Calculated properties

NaBi₂NbO₆(010) surface in P2₁/c, 6.0 Å film; r2SCAN; electron affinity: 2.8 eV
Hf₂CN in P4/nmm; PBEsol; calculated band gap: 0.0 eV